Calculated properties

formula & symmetry & case & method & remark & result \\
\hline
VSi2 & P6222 & randomly placed interstitial O atoms, 3.2 per 100 lattice sites, begun with parallel moments & DFT-PBEsol & the interstitials may not be on their most stable site & shortest O–O distance 3.50 Å; closest O···V contact 1.95 Å; closest O···Si contact 1.75 Å; shortest V–V distance 2.65 Å; closest V···Si contact 2.39 Å; shortest Si–Si distance 2.34 Å \\
zircon (ZrSiO$_{4}$) & - & point defect Fe$_{\mathrm{Si}}$, in the growth that favours it most, with chemical potentials relative to the elements of -2.59 eV for Fe and -7.11 eV for Si & r2SCAN with HSE06 band edges & not checked against measurements & E$_{f}$(q = +2, E$_{F}$ = E$_{VBM}$) -0.65 eV; E$_{f}$(q = +1, E$_{F}$ = E$_{VBM}$) 0.04 eV; E$_{f}$(q = 0, E$_{F}$ = E$_{VBM}$) 1.70 eV; E$_{f}$(q = -1, E$_{F}$ = E$_{VBM}$) 4.07 eV; E$_{f}$(q = -2, E$_{F}$ = E$_{VBM}$) 9.21 eV; defect formation energy E^f for a mid-gap Fermi level 0.85 eV \\
alpha-AlF$_{3}$ (01-12), 5-fold coordinated site & - & ligand transfer F* + NbCl5 → Cl* + NbFCl4, which hands Cl to a top Al atom (originally bonded to 5 F), 1.92 nm² cell & rev-vdW-DF2//r2SCAN+rVV10 & r2SCAN+rVV10 missed its lab check on barriers; no saddle was found; the ligand ends on another atom & E$_{a}$ from the adsorbed state 1.54 eV \\
β-Si$_{3}$N$_{4}$(0001) surface terminated with 6.0 NH$_{2}$ and 6.0 NH per nm² & - & band of the symmetric N-H stretch of hydrogen-bonded NH2 bonded to Hf and Si (one mode per cell) at the reacting site after the step N-HfCl3* + N2H4 → N-HfCl2(NHNH2)* + HCl (earlier: HfCl4 binds at N-H and loses Cl as HCl), 1.5 nm² cell & DFT-PBEsol & such values missed their lab check in r2SCAN+rVV10; the product may have lower forms & band position (harmonic approximation) 3153 cm^-1 \\
amorphous Ga-Zn oxide (Ga:Zn = 1:2) & - & Ga atom (bonded to 5 O; to 6 O without the defect; 2.59 Å from the defect) at interstitial H (charge -1; as a hydroxyl; nearest metals Ga at 2.4 Å, Ga at 2.6 Å, Zn at 2.6 Å, Zn at 2.8 Å and Zn at 3.0 Å) & HSE06 on r2SCAN geometries & such values missed their lab check; a learned potential made the glass; metals trap two of the electrons, and in HSE06 such forms are almost never as stable as charge +1 & C_Q(⁷¹Ga) 12.8 MHz \\
hydroxyl-covered (0001) face of alpha-Al$_{2}$O$_{3}$ with 15.3 bridged OH groups/nm² & - & band of the bend of CH bonded to two C and Hf (mixed with the C-C stretch of CH bonded to two C; C-C stretch of CH3 bonded to C; the 3rd highest in wavenumber of 8 such; one mode per cell) at the reacting site after the step O-H* + Hf(MeCp)2Me(OMe) → O-Hf(MeCp)2(OMe)* + CH4, 1.4 nm² cell & DFT-PBEsol & not checked against measurements; the product may have lower forms & out-of-plane IR intensity per cell 0.8 km/mol \\
indium gallium oxide (amorphous, 1 In per 5 Ga) & - & O atom (bonded to 3 Ga; 3.58 Å from the defect) at an O vacancy (charge 0; the missing O was bonded to 3 Ga; nearest metals Ga at 1.5 Å, Ga at 1.7 Å, Ga at 1.9 Å, Ga at 3.6 Å and Ga at 3.6 Å) & LAK on r2SCAN geometries & such values missed their lab check; a learned potential made the glass & ¹⁷O NMR quadrupolar coupling parameter C_Q 5.83 MHz \\
gas-phase protolysis Ni(tmeda)Cl2 + H2O2 → Ni(tmeda)(OOH)Cl + HCl & - & tmeda: tetramethylethylenediamine & ωB97X-D3(BJ) & - & internuclear separation of the reacting Ni–Cl bond in the first reactant 2.21 Å; Mayer bond order (MBO) of the reactive Ni–Cl bond in the first reactant 0.83; Ni partial charge in the first reactant (Hirshfeld scheme) 0.28 e; separation between the H and O atoms of the second reactant's reacting bond 0.97 Å; BO_Mayer(H–O) of the reacting bond in reactant 2 0.98 \\